Ti2Fe2RhPdAl2 (P-4m2, no. 115) was studied in DFT-HSE06 (remark: doubtful), where its N(E) within ~0.2 eV of E_F equals 0.160 states/eV per atom and its spin polarization near the Fermi level equals 98.76 %.
Na2TaBiSe6 (R-3, no. 148) was studied in SOGGA, where its N(E) within ~0.2 eV of E_F equals 0.617 states/eV per atom.
MgAuP (P6_3/mmc, no. 194) was studied in DFT-r2SCAN, where its N(E) within ~0.2 eV of E_F equals 0.144 states/eV per atom.
NbPtIn (P-62m) (on the lattice of ZrPtIn) was studied in AM05, where its N(E) within ~0.2 eV of E_F equals 1.300 states/eV per atom.